Relaxed structures from a DFT study of interstitial La at the 90° Shockley partial in Si (Fd-3m)

They can include metastable forms and reference structures, such as a clean host or a free molecule. Learned potentials proposed many of the starting structures, and made any amorphous part.

The defect in the dipole's cell (LaSi576, charge -1, net moment 0.1 μB), relaxed in r2SCAN:
577
Lattice="18.8433 -18.9121 -0.0004 21.0148 18.9121 -0.0003 0 0 15.3992" pbc="T T T"
Si 16.613 -15.344 0.039
Si 16.471 -12.989 0.029
Si 23.102 -12.98 0.039
Si 18.683 -12.2 0.029
Si 25.273 -12.138 0.039
Si 11.927 -9.865 0.025
Si 25.243 -9.798 -0.002
Si 7.474 -6.654 0.041
Si 9.704 -5.795 0.039
Si 30.682 5.856 0.006
Si 32.945 6.645 0.034
Si 26.247 9.06 -0.001
Si 28.484 9.863 0.022
Si 15.177 12.166 0.048
Si 21.764 12.202 0.022
Si 17.367 12.958 0.012
Si 23.977 12.996 0.035
Si 17.294 15.295 0.026
Si 21.046 -16.148 0.072
Si 9.698 -3.379 0.061
Si 5.082 -2.749 0.09
Si 38.077 -0.406 0.088
Si 2.518 0.405 0.147
Si 35.875 0.409 0.057
Si 35.44 2.754 0.068
Si 8.655 2.898 0.126
Si 4.372 3.578 0.086
Si 23.888 15.354 0.067
Si 19.459 16.141 0.059
Si 31.912 -2.821 0.153
Si 4.763 -0.392 0.233
Si 9.099 0.618 0.52
Si 32.405 -0.561 0.692
Si 11.361 0.624 1.432
Si 15.731 -0.406 1.703
Si 24.609 0.405 1.743
Si 13.142 -3.485 1.826
Si 19.874 -3.547 1.844
Si 15.435 -2.751 1.828
Si 22.103 -2.738 1.843
Si 28.659 -0.581 1.754
Si 34.691 -0.588 1.792
Si 22.362 -0.388 1.782
Si 17.985 0.39 1.774
Si 18.272 2.738 1.831
Si 24.918 2.75 1.846
Si 11.778 2.907 1.789
Si 20.5 3.547 1.847
Si 13.991 3.594 1.813
Si 15.317 -12.223 1.947
Si 15.295 -9.85 1.921
Si 21.944 -9.848 1.921
Si 28.52 -9.791 1.88
Si 17.522 -9.06 1.915
Si 10.806 -9.039 1.948
Si 24.137 -9.04 1.918
Si 30.73 -6.773 1.885
Si 17.548 -6.699 1.879
Si 24.141 -6.701 1.886
Si 13.077 -5.866 1.877
Si 19.776 -5.905 1.877
Si 26.343 -5.932 1.875
Si 26.382 -3.602 1.856
Si 28.587 -2.9 1.883
Si 31.253 2.577 1.88
Si 27.204 3.495 1.851
Si 14.053 5.934 1.855
Si 20.624 5.904 1.879
Si 27.308 5.871 1.891
Si 29.564 6.642 1.945
Si 16.259 6.7 1.878
Si 22.854 6.7 1.888
Si 9.69 6.804 1.869
Si 16.283 9.045 1.918
Si 29.594 9.038 1.95
Si 22.897 9.061 1.918
Si 11.9 9.82 1.879
Si 18.483 9.842 1.918
Si 25.127 9.849 1.928
Si 18.455 12.194 1.95
Si 17.755 -16.148 1.966
Si 19.94 -15.35 1.991
Si 13.098 -13.053 1.958
Si 19.8 -12.995 1.958
Si 21.994 -12.199 1.958
Si 10.824 -6.634 1.952
Si 32.92 -6.005 1.994
Si 6.322 -5.886 1.972
Si 6.255 -3.515 2.006
Si 35.064 -2.888 1.974
Si 8.474 -2.652 2.021
Si 39.087 0.407 2.029
Si 5.456 2.769 2.025
Si 34.299 3.505 1.992
Si 7.58 3.664 2.038
Si 7.514 5.996 1.971
Si 25.111 12.218 1.957
Si 20.655 12.985 1.954
Si 20.566 15.337 1.979
Si 22.758 16.144 1.999
Si 32.888 -3.681 2.07
Si 1.465 -0.405 2.071
Si 30.729 0.293 2.116
Si 5.821 0.42 2.188
Si 8.098 -0.313 2.38
Si 12.374 -0.311 3.426
Si 14.662 0.4 3.604
La 33.094 1.36 3.553
Si 12.023 -2.654 3.741
Si 19.056 -0.41 3.707
Si 25.511 -0.407 3.73
Si 27.71 0.347 3.67
Si 21.298 0.404 3.72
Si 14.994 2.744 3.731
Si 10.78 3.76 3.739
Si 18.637 -9.844 3.844
Si 25.221 -9.825 3.848
Si 14.159 -9.065 3.839
Si 20.848 -9.054 3.842
Si 27.418 -9.05 3.809
Si 14.188 -6.684 3.805
Si 20.861 -6.7 3.809
Si 27.405 -6.731 3.801
Si 29.627 -6.058 3.805
Si 16.437 -5.915 3.799
Si 23.07 -5.899 3.808
Si 29.619 -3.755 3.804
Si 16.534 -3.552 3.759
Si 23.147 -3.548 3.779
Si 18.789 -2.76 3.766
Si 25.356 -2.762 3.776
Si 28.217 2.675 3.833
Si 21.579 2.754 3.771
Si 17.213 3.534 3.759
Si 23.828 3.55 3.78
Si 17.322 5.891 3.798
Si 23.955 5.91 3.811
Si 10.782 6.066 3.782
Si 12.999 6.746 3.783
Si 19.535 6.693 3.808
Si 26.205 6.684 3.823
Si 13 9.069 3.806
Si 19.573 9.05 3.841
Si 21.788 9.845 3.848
Si 21.036 -16.156 3.934
Si 16.733 -15.329 3.93
Si 16.475 -12.982 3.876
Si 23.091 -12.993 3.891
Si 18.688 -12.2 3.879
Si 25.261 -12.158 3.89
Si 11.921 -9.873 3.868
Si 7.475 -6.658 3.892
Si 9.706 -5.796 3.888
Si 9.7 -3.379 3.91
Si 5.08 -2.75 3.943
Si 38.003 -0.442 3.923
Si 35.774 0.356 3.947
Si 35.593 2.81 3.913
Si 4.363 3.568 3.94
Si 30.678 5.823 3.888
Si 32.931 6.635 3.866
Si 26.248 9.061 3.851
Si 15.201 9.829 3.852
Si 28.486 9.859 3.878
Si 15.174 12.161 3.908
Si 21.763 12.203 3.88
Si 17.354 12.978 3.886
Si 23.977 12.995 3.887
Si 17.282 15.325 3.933
Si 23.886 15.352 3.922
Si 19.461 16.121 3.916
Si 31.743 -2.852 3.972
Si 2.511 0.401 4.01
Si 8.656 2.898 3.976
Si 30.501 3.429 3.952
Si 4.761 -0.394 4.09
Si 30.986 -0.646 4.421
Si 9.103 0.618 4.37
Si 11.364 0.625 5.281
Si 28.841 -0.656 5.435
Si 15.734 -0.404 5.554
Si 17.987 0.387 5.626
Si 11.779 2.909 5.638
Si 28.519 -9.793 5.731
Si 30.728 -6.782 5.739
Si 17.54 -6.707 5.73
Si 24.133 -6.711 5.738
Si 26.334 -5.951 5.726
Si 13.079 -5.865 5.725
Si 19.768 -5.914 5.731
Si 19.864 -3.556 5.701
Si 26.359 -3.623 5.706
Si 13.144 -3.485 5.674
Si 28.564 -2.952 5.705
Si 15.438 -2.75 5.679
Si 22.09 -2.747 5.705
Si 22.31 -0.395 5.676
Si 24.529 0.414 5.672
Si 18.272 2.735 5.683
Si 24.881 2.755 5.727
Si 20.502 3.545 5.7
Si 27.154 3.515 5.749
Si 13.99 3.596 5.661
Si 14.052 5.936 5.704
Si 20.624 5.903 5.729
Si 16.258 6.699 5.728
Si 22.853 6.699 5.74
Si 9.691 6.802 5.72
Si 11.903 9.814 5.734
Si 13.085 -13.039 5.791
Si 19.796 -13 5.813
Si 15.316 -12.23 5.796
Si 21.99 -12.204 5.811
Si 15.283 -9.857 5.768
Si 21.939 -9.853 5.773
Si 17.514 -9.07 5.764
Si 10.808 -9.04 5.795
Si 24.132 -9.049 5.77
Si 10.825 -6.635 5.801
Si 32.902 -5.958 5.82
Si 6.323 -5.888 5.822
Si 34.988 -2.769 5.838
Si 34.206 3.493 5.818
Si 27.303 5.882 5.758
Si 7.514 5.994 5.822
Si 29.569 6.639 5.812
Si 16.282 9.043 5.77
Si 29.599 9.038 5.806
Si 22.898 9.06 5.77
Si 18.48 9.844 5.77
Si 25.128 9.849 5.781
Si 18.449 12.196 5.806
Si 25.112 12.217 5.808
Si 20.647 12.993 5.808
Si 20.558 15.348 5.849
Si 17.771 -16.151 5.874
Si 19.952 -15.353 5.869
Si 32.837 -3.615 5.887
Si 6.257 -3.516 5.855
Si 8.476 -2.653 5.87
Si 1.419 -0.407 5.911
Si 34.592 -0.424 5.919
Si 39.014 0.397 5.883
Si 31.869 2.708 5.91
Si 5.456 2.768 5.877
Si 7.581 3.663 5.889
Si 22.751 16.147 5.852
Si 5.829 0.422 6.037
Si 8.103 -0.313 6.23
Si 32.196 0.284 6.249
Si 12.374 -0.31 7.277
Si 27.952 0.317 7.414
Si 25.671 -0.404 7.531
Si 14.661 0.4 7.453
Si 29.625 -3.743 7.641
Si 16.532 -3.553 7.613
Si 23.163 -3.54 7.633
Si 18.784 -2.762 7.623
Si 12.024 -2.653 7.59
Si 25.38 -2.75 7.626
Si 19.035 -0.41 7.573
Si 21.268 0.409 7.6
Si 14.989 2.745 7.579
Si 28.333 2.665 7.622
Si 21.565 2.755 7.634
Si 17.207 3.533 7.608
Si 10.782 3.759 7.589
Si 17.319 5.889 7.647
Si 10.783 6.065 7.633
Si 13.001 6.744 7.635
Si 16.456 -13 7.728
Si 23.093 -12.991 7.743
Si 18.672 -12.211 7.728
Si 25.264 -12.156 7.742
Si 11.925 -9.868 7.716
Si 18.63 -9.852 7.695
Si 25.224 -9.823 7.7
Si 14.16 -9.064 7.69
Si 20.844 -9.057 7.693
Si 27.421 -9.047 7.661
Si 7.477 -6.656 7.743
Si 14.187 -6.683 7.655
Si 20.865 -6.699 7.661
Si 27.413 -6.728 7.653
Si 29.634 -6.048 7.657
Si 16.437 -5.915 7.651
Si 23.076 -5.895 7.661
Si 9.707 -5.797 7.738
Si 23.813 3.558 7.652
Si 30.701 5.805 7.745
Si 23.953 5.917 7.667
Si 32.946 6.641 7.726
Si 19.533 6.693 7.656
Si 26.203 6.693 7.683
Si 19.572 9.05 7.688
Si 13 9.065 7.66
Si 26.248 9.067 7.707
Si 15.195 9.846 7.692
Si 21.785 9.847 7.696
Si 28.488 9.861 7.73
Si 15.159 12.185 7.738
Si 21.762 12.205 7.727
Si 17.339 13 7.726
Si 23.975 12.998 7.735
Si 21.051 -16.153 7.795
Si 16.567 -15.358 7.754
Si 9.702 -3.38 7.759
Si 31.755 -2.867 7.839
Si 5.082 -2.748 7.789
Si 37.936 -0.402 7.805
Si 2.505 0.401 7.839
Si 35.666 0.39 7.831
Si 35.363 2.743 7.766
Si 8.659 2.898 7.826
Si 30.665 3.393 7.813
Si 4.374 3.57 7.799
Si 17.242 15.352 7.763
Si 23.889 15.356 7.77
Si 19.422 16.155 7.765
Si 4.756 -0.394 7.927
Si 9.105 0.619 8.22
Si 31.27 -0.6 8.29
Si 11.364 0.625 9.133
Si 29.015 -0.603 9.252
Si 15.722 -0.406 9.408
Si 13.14 -3.486 9.525
Si 28.626 -2.893 9.546
Si 15.431 -2.752 9.529
Si 22.375 -0.389 9.503
Si 17.972 0.389 9.486
Si 24.628 0.404 9.477
Si 18.258 2.737 9.534
Si 11.78 2.909 9.489
Si 13.991 3.598 9.514
Si 15.318 -12.22 9.649
Si 15.289 -9.849 9.62
Si 21.944 -9.845 9.622
Si 28.522 -9.792 9.583
Si 17.519 -9.064 9.616
Si 10.81 -9.041 9.646
Si 24.14 -9.037 9.619
Si 30.734 -6.778 9.591
Si 17.546 -6.702 9.581
Si 24.152 -6.694 9.588
Si 13.077 -5.866 9.576
Si 19.776 -5.908 9.582
Si 26.358 -5.923 9.576
Si 19.876 -3.55 9.551
Si 26.411 -3.586 9.552
Si 22.107 -2.739 9.555
Si 24.936 2.748 9.555
Si 20.481 3.55 9.55
Si 27.24 3.489 9.562
Si 14.051 5.939 9.558
Si 20.619 5.904 9.578
Si 27.321 5.868 9.595
Si 16.256 6.705 9.573
Si 22.848 6.707 9.59
Si 9.693 6.804 9.571
Si 16.279 9.051 9.61
Si 22.895 9.066 9.618
Si 11.905 9.818 9.586
Si 18.478 9.849 9.613
Si 25.123 9.857 9.63
Si 18.447 12.202 9.641
Si 17.708 -16.144 9.687
Si 19.908 -15.35 9.696
Si 13.089 -13.026 9.66
Si 19.793 -12.996 9.659
Si 21.99 -12.198 9.659
Si 10.825 -6.635 9.65
Si 32.912 -5.966 9.675
Si 6.322 -5.88 9.668
Si 32.85 -3.631 9.749
Si 6.257 -3.51 9.702
Si 34.991 -2.761 9.699
Si 8.477 -2.652 9.718
Si 1.44 -0.4 9.75
Si 39.053 0.409 9.708
Si 31.957 2.651 9.733
Si 5.469 2.769 9.728
Si 34.18 3.518 9.685
Si 7.59 3.665 9.741
Si 7.516 5.996 9.673
Si 29.58 6.628 9.664
Si 29.602 9.031 9.654
Si 25.111 12.224 9.656
Si 20.645 12.998 9.65
Si 20.551 15.354 9.679
Si 22.747 16.15 9.693
Si 34.627 -0.413 9.799
Si 5.827 0.42 9.877
Si 8.101 -0.313 10.075
Si 32.355 0.321 10.121
Si 12.369 -0.311 11.127
Si 28.023 0.323 11.25
Si 14.654 0.401 11.306
Si 12.022 -2.654 11.441
Si 19.058 -0.411 11.412
Si 25.73 -0.39 11.372
Si 21.305 0.404 11.427
Si 14.989 2.745 11.432
Si 10.786 3.762 11.441
Si 18.639 -9.843 11.545
Si 25.23 -9.816 11.548
Si 14.163 -9.059 11.542
Si 20.852 -9.048 11.543
Si 27.426 -9.037 11.511
Si 14.189 -6.679 11.506
Si 20.877 -6.69 11.511
Si 27.426 -6.716 11.504
Si 29.645 -6.03 11.508
Si 16.438 -5.912 11.5
Si 23.091 -5.883 11.509
Si 29.652 -3.723 11.493
Si 16.533 -3.551 11.46
Si 23.188 -3.527 11.48
Si 18.789 -2.759 11.469
Si 25.413 -2.734 11.472
Si 28.367 2.666 11.48
Si 21.57 2.756 11.462
Si 17.205 3.539 11.46
Si 23.815 3.552 11.465
Si 17.317 5.896 11.495
Si 23.953 5.911 11.507
Si 10.785 6.068 11.485
Si 19.532 6.694 11.504
Si 26.204 6.686 11.515
Si 13 6.752 11.489
Si 19.573 9.049 11.531
Si 13 9.077 11.516
Si 26.248 9.064 11.547
Si 15.201 9.838 11.542
Si 21.785 9.85 11.544
Si 21.036 -16.15 11.621
Si 16.574 -15.346 11.61
Si 16.466 -12.989 11.579
Si 23.094 -12.987 11.59
Si 18.68 -12.202 11.578
Si 25.265 -12.15 11.59
Si 11.925 -9.861 11.572
Si 7.474 -6.649 11.586
Si 9.706 -5.796 11.587
Si 9.7 -3.38 11.61
Si 5.08 -2.747 11.636
Si 38.024 -0.394 11.641
Si 35.796 0.42 11.625
Si 35.373 2.764 11.62
Si 30.72 3.371 11.622
Si 4.365 3.573 11.634
Si 30.711 5.793 11.595
Si 32.945 6.653 11.585
Si 28.483 9.871 11.568
Si 15.176 12.172 11.585
Si 21.762 12.208 11.571
Si 17.355 12.991 11.572
Si 23.975 13 11.583
Si 17.27 15.341 11.601
Si 23.886 15.358 11.613
Si 19.444 16.155 11.607
Si 31.787 -2.867 11.706
Si 2.517 0.405 11.683
Si 8.663 2.899 11.678
Si 4.765 -0.391 11.775
Si 9.102 0.619 12.068
Si 31.373 -0.591 12.18
Si 11.361 0.624 12.983
Si 29.094 -0.58 13.103
Si 15.73 -0.403 13.253
Si 22.383 -0.392 13.347
Si 17.981 0.39 13.322
Si 24.643 0.403 13.307
Si 11.78 2.907 13.341
Si 28.526 -9.782 13.434
Si 17.549 -6.698 13.429
Si 24.165 -6.682 13.439
Si 13.078 -5.864 13.426
Si 19.778 -5.905 13.429
Si 26.373 -5.906 13.426
Si 26.437 -3.569 13.405
Si 13.142 -3.484 13.374
Si 19.879 -3.548 13.396
Si 28.654 -2.858 13.395
Si 15.435 -2.749 13.378
Si 22.11 -2.738 13.396
Si 18.269 2.739 13.38
Si 24.902 2.753 13.377
Si 20.499 3.548 13.394
Si 27.171 3.497 13.364
Si 13.99 3.595 13.365
Si 14.052 5.935 13.405
Si 20.622 5.906 13.425
Si 27.309 5.873 13.434
Si 16.257 6.703 13.426
Si 22.851 6.701 13.435
Si 9.694 6.811 13.422
Si 11.904 9.841 13.442
Si 17.745 -16.141 13.526
Si 19.933 -15.344 13.537
Si 13.104 -13.014 13.512
Si 19.801 -12.989 13.508
Si 15.328 -12.208 13.5
Si 21.997 -12.191 13.508
Si 15.293 -9.842 13.471
Si 21.952 -9.838 13.472
Si 17.523 -9.059 13.465
Si 10.81 -9.036 13.499
Si 24.148 -9.026 13.469
Si 30.739 -6.746 13.452
Si 10.825 -6.632 13.503
Si 32.936 -5.981 13.523
Si 6.321 -5.884 13.519
Si 35.036 -2.767 13.529
Si 7.517 6 13.521
Si 29.564 6.663 13.479
Si 16.281 9.047 13.463
Si 22.896 9.062 13.465
Si 29.595 9.054 13.488
Si 18.484 9.835 13.46
Si 25.126 9.85 13.476
Si 18.459 12.182 13.482
Si 25.111 12.219 13.504
Si 20.652 12.993 13.5
Si 20.562 15.348 13.526
Si 22.756 16.148 13.544
Si 32.902 -3.654 13.593
Si 6.254 -3.513 13.552
Si 8.475 -2.653 13.569
Si 1.469 -0.4 13.601
Si 34.806 -0.395 13.557
Si 39.099 0.415 13.559
Si 31.98 2.675 13.583
Si 5.459 2.772 13.57
Si 34.205 3.532 13.559
Si 7.583 3.668 13.586
Si 5.824 0.423 13.732
Si 8.1 -0.313 13.926
Si 32.597 0.376 13.911
Si 12.374 -0.311 14.978
Si 28.039 0.33 15.091
Si 25.731 -0.399 15.211
Si 14.661 0.398 15.154
Si 16.44 -5.911 15.349
Si 16.535 -3.55 15.309
Si 23.178 -3.531 15.324
Si 18.788 -2.757 15.314
Si 12.023 -2.653 15.291
Si 25.4 -2.74 15.315
Si 19.051 -0.406 15.253
Si 21.292 0.408 15.264
Si 14.993 2.743 15.28
Si 28.267 2.693 15.272
Si 21.578 2.755 15.318
Si 17.211 3.535 15.308
Si 30.523 3.478 15.299
Si 23.83 3.551 15.32
Si 10.779 3.759 15.289
Si 17.32 5.892 15.346
Si 10.783 6.065 15.332
Si 13 6.744 15.334
Si 18.639 -9.843 15.394
Si 14.163 -9.059 15.394
Si 20.852 -9.048 15.391
Si 27.444 -9.006 15.36
Si 14.189 -6.68 15.356
Si 20.873 -6.692 15.357
Si 27.457 -6.673 15.355
Si 23.085 -5.886 15.356
Si 29.678 -5.931 15.366
Si 29.708 -3.585 15.366
Si 23.954 5.911 15.356
Si 19.535 6.693 15.356
Si 26.204 6.683 15.367
Si 19.573 9.05 15.386
Si 13.002 9.066 15.358
Si 15.202 9.833 15.397
Si 21.788 9.844 15.394
